DFT results

formula	case	method	remark	result
reaction Ru(C2H5)Cp(CO)* → RuCp(CO)* + C2H5* on Ru(10-15)	-	optB88-vdW//rev-vdW-DF2	the same calculation in rev-vdW-DF2 missed its lab check; the barrier may be far too high, as the path may not begin at the reactant's lowest pose	energy barrier for the surface reaction from the adsorbed initial state 0.63 eV
SiH3F_ad → SiH3_ad + F_ad on δ-Ni2Si (100) (Ni-terminated, axes b < a < c)	-	optB88-vdW//rev-vdW-DF2	the same calculation in rev-vdW-DF2 missed its lab check; it probably has a faster way to split; only an estimate, as no saddle converged	energy barrier for the surface reaction from the adsorbed initial state 0.87 eV; E_TS − E(gas-phase reactant) -0.77 eV
SiBr2Cl2* → SiBrCl2* + Br* on Si-terminated TiSi(210) (b < c < a)	-	RPBE//rev-vdW-DF2	the saddle is mainly another motion than the bond's breaking; the reactant is unbound in this method, so this means little	energy barrier for the surface reaction from the adsorbed initial state 0.29 eV
Mo(PF2)2(PF3)(ads) → Mo(PF2)2(ads) + PF3(ads) on Mo(110)	-	rev-vdW-DF2	this method missed its lab check; a ligand is bound by another atom than usual; the saddle is mainly another motion than the bond's breaking; a reactant or product has no intact minimum; further bonds break past the saddle	energy barrier for the surface reaction from the adsorbed initial state 0.06 eV
the reaction CH3C(CH2)CH2* → tmm* + H* on Si-terminated tetragonal WSi2(112)	tmm: trimethylenemethane	rev-vdW-DF2	this method missed its lab check	energy barrier for the surface reaction from the adsorbed initial state 1.02 eV
reaction chd* → cyclo[CH2CHCHCHCHCH]* + H* on Ir(111) precovered with 11.6 F per nm²	1.03 nm² cell, chd: 1,3-cyclohexadiene	RPBE//rev-vdW-DF2	-	energy barrier for the surface reaction from the adsorbed initial state 0.52 eV; transition-state destabilization relative to the clean surface, both energies referenced to the gas (positive = less stable) 0.18 eV
the reaction CH3N(CH)CH2CN(CH3)CH3* → CH3N(C)CH2CN(CH3)CH3* + H* on Ni(111)	-	rev-vdW-DF2	this method missed its lab check	energy barrier for the surface reaction from the adsorbed initial state 0.30 eV
surface reaction CH3CHCH* → CH3CCH* + H* on the Si-terminated IrSi(011) surface (axes b < a < c)	-	RPBE//rev-vdW-DF2	-	energy barrier for the surface reaction from the adsorbed initial state 1.05 eV